Relaxed structures from a DFT study of EtOH adsorbed on a free monolayer of MoSe2

They can include metastable forms and reference structures, such as a clean host or a free molecule. Learned potentials proposed many of the starting structures, and made any amorphous part.

A slab (C2H6Mo16OSe32), relaxed in r2SCAN+rVV10 with the first atom held:
57
Lattice="13.2216 0 0 -6.6108 11.4502 0 0 0 24" pbc="T T F"
Se 1.653 0.954 5
Se 4.959 0.955 5
Se 8.264 0.956 5
Se 11.57 0.956 5.001
Se 0 3.817 4.999
Se 3.305 3.817 4.998
Se 6.612 3.818 5.001
Se 9.917 3.818 5.001
Se -1.651 6.679 4.998
Se 1.651 6.679 4.996
Se 4.96 6.68 4.993
Se 8.265 6.68 4.997
Se -3.305 9.544 4.999
Se 0.001 9.543 4.999
Se 3.306 9.546 4.996
Se 6.612 9.543 4.998
Mo 3.305 7.635 6.648
Mo 0.001 1.909 6.657
Mo 3.306 1.909 6.656
Mo 6.612 1.908 6.657
Mo 9.917 1.909 6.657
Mo -1.652 4.772 6.656
Mo 1.653 4.772 6.654
Mo 4.957 4.774 6.654
Mo 8.265 4.775 6.656
Mo -3.304 7.634 6.653
Mo 0.001 7.634 6.655
Mo 6.612 7.634 6.654
Mo -4.958 10.496 6.656
Mo -1.652 10.497 6.656
Mo 1.654 10.497 6.655
Mo 4.96 10.496 6.655
Se 1.653 0.954 8.313
Se 4.958 0.954 8.313
Se 8.264 0.954 8.313
Se 11.57 0.954 8.313
Se 0.001 3.818 8.312
Se 3.304 3.818 8.31
Se 6.61 3.819 8.311
Se 9.917 3.819 8.313
Se -1.652 6.681 8.312
Se 1.657 6.681 8.311
Se 4.956 6.685 8.303
Se 8.266 6.684 8.311
Se -3.305 9.541 8.312
Se 0.001 9.542 8.312
Se 3.307 9.54 8.31
Se 6.611 9.54 8.314
H 4.771 4.938 10.801
H 7.075 5.263 10.934
O 6.518 6.005 11.188
H 4.256 7.348 11.219
C 5.259 5.489 11.619
C 4.402 6.654 12.049
H 3.424 6.305 12.383
H 5.399 4.788 12.451
H 4.878 7.196 12.867

A slab (C2H6Mo16OSe32), relaxed in r2SCAN+rVV10 with the first atom held:
57
Lattice="13.2216 0 0 -6.6108 11.4502 0 0 0 24" pbc="T T F"
Se 1.653 0.954 5
Se 4.957 0.954 5.004
Se 8.262 0.955 5.003
Se 11.568 0.953 5.005
Se 0 3.818 5.003
Se 3.305 3.817 5.004
Se 6.609 3.817 5.004
Se 9.915 3.817 5.003
Se -1.653 6.679 5.004
Se 1.652 6.679 5.004
Se 4.956 6.679 5.003
Se 8.264 6.679 5.002
Se -3.305 9.542 5.003
Se -0.001 9.542 5.004
Se 3.305 9.541 5.004
Se 6.611 9.541 5
Mo 0.004 1.909 6.657
Mo 3.304 1.908 6.659
Mo 6.609 1.909 6.66
Mo 9.912 1.91 6.66
Mo -1.653 4.77 6.66
Mo 1.652 4.771 6.66
Mo 4.957 4.771 6.66
Mo 8.263 4.771 6.66
Mo -3.306 7.634 6.659
Mo 0 7.633 6.66
Mo 3.304 7.633 6.66
Mo 6.611 7.633 6.657
Mo -4.959 10.496 6.658
Mo -1.654 10.496 6.66
Mo 1.652 10.496 6.66
Mo 4.959 10.491 6.66
Se 1.653 0.952 8.318
Se 4.956 0.954 8.316
Se 8.261 0.954 8.317
Se 11.569 0.955 8.307
Se 0 3.816 8.316
Se 3.305 3.816 8.316
Se 6.61 3.817 8.317
Se 9.915 3.818 8.317
Se -1.654 6.679 8.316
Se 1.652 6.679 8.317
Se 4.959 6.681 8.317
Se 8.262 6.68 8.316
Se -3.307 9.542 8.316
Se -0.001 9.542 8.317
Se 3.303 9.541 8.316
Se 6.615 9.539 8.315
H 12.569 0.386 10.728
H 5.085 9.622 10.886
H 10.178 0.154 11.148
O 6.273 11.245 11.421
C 5.219 10.334 11.715
C 3.909 11.033 12.016
H 3.131 10.307 12.26
H 5.562 9.762 12.579
H 10.633 0.27 12.855

A slab (C2H6Mo16OSe32), relaxed in r2SCAN+rVV10 with the first atom held:
57
Lattice="13.2216 0 0 -6.6108 11.4502 0 0 0 24" pbc="T T F"
Se 1.653 0.954 5
Se 4.958 0.955 4.999
Se 8.264 0.957 4.996
Se 11.569 0.954 5
Se 0.001 3.817 4.999
Se 3.306 3.817 5.001
Se 6.611 3.817 5.001
Se 9.916 3.817 4.999
Se -1.653 6.678 4.997
Se 1.653 6.678 4.999
Se 4.959 6.678 5.002
Se 8.265 6.679 5.002
Se -3.305 9.54 5.002
Se 0 9.54 4.994
Se 3.309 9.54 4.996
Se 6.612 9.541 5
Mo 1.654 10.496 6.648
Mo 0 1.909 6.656
Mo 3.306 1.908 6.657
Mo 6.612 1.908 6.656
Mo 9.916 1.908 6.655
Mo -1.653 4.771 6.654
Mo 1.653 4.771 6.657
Mo 4.959 4.77 6.658
Mo 8.264 4.77 6.658
Mo -3.302 7.63 6.658
Mo -0.001 7.632 6.654
Mo 3.305 7.633 6.656
Mo 6.612 7.633 6.658
Mo -4.96 10.497 6.657
Mo -1.649 10.497 6.654
Mo 4.958 10.495 6.655
Se 1.652 0.955 8.313
Se 4.96 0.954 8.312
Se 8.264 0.95 8.311
Se 11.569 0.954 8.311
Se -0.001 3.818 8.312
Se 3.305 3.817 8.314
Se 6.612 3.815 8.313
Se 9.918 3.816 8.312
Se -1.649 6.676 8.314
Se 1.651 6.681 8.314
Se 4.958 6.679 8.313
Se 8.265 6.678 8.314
Se -3.304 9.543 8.31
Se 0.006 9.542 8.302
Se 3.303 9.543 8.31
Se 6.61 9.542 8.313
H -2.349 8.826 10.912
H -0.901 10.623 10.985
O -1.444 8.62 11.167
H 1.127 9.181 11.157
C -0.854 9.801 11.713
C 0.582 9.483 12.053
H 1.076 10.356 12.482
H -1.4 10.118 12.61
H 0.63 8.665 12.773

A slab (C2H6Mo16OSe32), relaxed in r2SCAN+rVV10 with the first atom held:
57
Lattice="13.2216 0 0 -6.6108 11.4502 0 0 0 24" pbc="T T F"
Se 1.653 0.954 5
Se 4.958 0.955 4.996
Se 8.265 0.953 4.997
Se 11.569 0.954 4.999
Se 0.001 3.817 4.999
Se 3.306 3.817 5
Se 6.611 3.818 4.997
Se 9.916 3.817 4.998
Se -1.65 6.678 4.996
Se 1.653 6.679 5
Se 4.957 6.679 4.999
Se 8.262 6.678 4.995
Se -3.305 9.543 4.994
Se 0 9.542 4.998
Se 3.305 9.541 4.999
Se 6.61 9.541 4.998
Mo -3.305 7.633 6.648
Mo -0.001 1.909 6.655
Mo 3.309 1.908 6.655
Mo 6.611 1.909 6.652
Mo 9.916 1.908 6.655
Mo -1.653 4.771 6.655
Mo 1.653 4.771 6.656
Mo 4.959 4.771 6.655
Mo 8.264 4.772 6.654
Mo 0 7.634 6.655
Mo 3.306 7.633 6.656
Mo 6.611 7.633 6.654
Mo -4.957 10.493 6.654
Mo -1.653 10.497 6.653
Mo 1.652 10.496 6.655
Mo 4.958 10.496 6.655
Se 1.653 0.953 8.309
Se 4.963 0.954 8.31
Se 8.262 0.955 8.31
Se 11.568 0.954 8.312
Se -0.001 3.817 8.312
Se 3.307 3.816 8.312
Se 6.612 3.816 8.31
Se 9.916 3.817 8.31
Se -1.655 6.681 8.31
Se 1.652 6.68 8.312
Se 4.959 6.679 8.312
Se 8.266 6.681 8.31
Se -3.303 9.538 8.303
Se -0.003 9.543 8.313
Se 3.305 9.542 8.312
Se 6.61 9.54 8.31
H -4.894 10.236 10.823
H 3.077 0.671 10.902
O -3.134 11.292 11.18
H -2.995 8.669 11.253
C -4.174 10.425 11.633
C -3.537 9.132 12.079
H -4.298 8.433 12.43
H -4.723 10.889 12.462
H -2.83 9.316 12.89
